DFT results

gallium monoarsenide, Mo interstitial, charge 0, atom: As with 4 Ga at 2.44 to 2.51 Å and 1 Mo at 2.86 Å, 2.9 Å from the defect / PBEsol ΔSCF on r²SCAN geometries (remark: such values missed their lab check; one k-point can split like atoms by about 0.3 eV) / core-level As 3d binding-energy shift (relative to the perfect crystal) -0.06 eV